Computed values

Q: What does r²SCAN give for Tl2CdP2O7 (C2/c, monoclinic)?
A: The closest P–O contact distance is 1.51 Å, the closest Cd–O contact distance is 2.28 Å and the closest Tl–O contact distance is 2.72 Å.

Q: What does r2SCAN+rVV10 give for alpha-Hg2MoO4 (C2/c)?
A: The B_0 is 68 GPa.

Task: estimate the r²SCAN result for Ca3Pd4Zn4 (Immm, orthorhombic).
Answer: reflectivity at 450 nm 55 %, reflectivity at 550 nm 66 %, reflectivity at 633 nm 69 % and reflectivity at 650 nm 69 %

Task: estimate the r2SCAN+rVV10 result for C2H4Li2N2O6S (P21/c).
Answer: average Bader volume of Li 3.2 Å³, average Bader volume of C 5.4 Å³, average Bader volume of O 16.7 Å³, average Bader volume of N 14.8 Å³, average Bader volume of H 1.9 Å³ and average Bader volume of S 4.5 Å³

Task: estimate the r²SCAN result for MoNi6Zn (Pmm2, orthorhombic).
Answer: average Bader volume of Mo 12.9 Å³, average Bader volume of Ni 11.1 Å³ and average Bader volume of Zn 10.5 Å³

Task: estimate the r2SCAN+U result for CsCrV2O7 (P2/c, monoclinic).
Answer: total magnetic moment per atom 0.3 μB per atom

Task: estimate the r²SCAN result for CaIrBO5 (P-1, triclinic).
Answer: average volume per atom 10 Å^3/atom

Task: estimate the r2SCAN shifted to the HSE06 gap result for TaAsO4 (Pnna).
Answer: n (E ∥ a, λ = 589 nm) 2.33, refractive index n_b at 589 nm 2.13 and RI at 589 nm (along c) 2.17

Q: What does r²SCAN give for DyNi4P2 (P42/mnm, tetragonal)?
A: The width of the hyperbolic region is 0.00 eV and the average interband contribution to Im(ε) in the 800–2500 nm range is 40.

Q: What does HSE give for CsHg2F8 (Immm, orthorhombic)?
A: The largest unsigned sphere-projected magnetic moment among mercury sites is 0.18 μ_B.

Q: What does r²SCAN give for Ta4Co5 (I4/mmm)?
A: The C11 is 373 GPa, the C12 is 148 GPa, the C13 is 178 GPa, the C33 is 253 GPa, the C44 is 120 GPa and the C66 is 60.7 GPa.

Task: estimate the r²SCAN result for Li3TbEr2Se6 (C2/m, monoclinic).
Answer: m_e* along a 0.40 mₑ, conduction-band effective mass along b 0.41 mₑ and effective electron mass along c* 0.54 mₑ

Task: estimate the r2SCAN+SOC result for Rb2NiPt2Se4 (Fmmm, orthorhombic).
Answer: spin splitting ΔE_VB 0.00 meV, valence-band spin-splitting coefficient α 0.00 eV Å, spin-splitting energy ΔE (CB) 0.00 meV and linear spin-splitting coefficient of the conduction band 0.00 eV Å

Task: estimate the HSE result for C5H12BrNO (P21/m).
Answer: calculated E_g 6.3 eV

Q: What does r²SCAN give for Sr5Au2Zn (I4/mcm, tetragonal)?
A: The plasma frequency is 2.26 eV, the RMS Fermi velocity is 3.55 ×10⁵ m/s, the ρ_0 × λ is 35.9 ×10⁻¹⁶ Ω m², the ħω_p,min is 2.07 eV, the maximum plasma energy ħω_p is 2.34 eV and the ρλ along the most favorable axis is 33.3 ×10⁻¹⁶ Ω m².

Task: estimate the r2SCAN+rVV10 result for Cs3CeDy3Se8 (R-3m, rhombohedral).
Answer: electron effective mass for density of states calculations 27 mₑ, effective density of states in the conduction band at 300 K 3.4e+21 per cm³, ΔE to next CB 0.17 eV, effective mass of a hole (m*_h) 1.1 mₑ, hole DOS mass m_dh 2.3 mₑ and effective density of states in the valence band at 300 K 8.8e+19 per cm³